First-principles data

* Ba2SrTi3O9 (Cmmm): MACE-MPA-0 (machine-learned potential) average volume per atom 12.8 Å³/atom
* Mo2CrN3 (R32): PBEsol average volume per atom 9.2 Å³/atom
* InAlBi2 (Amm2): PBEsol average volume per atom 27.2 Å³/atom
* Ge3C (P-4m2): PET-OMat-S (machine-learned potential) average volume per atom 17.4 Å³/atom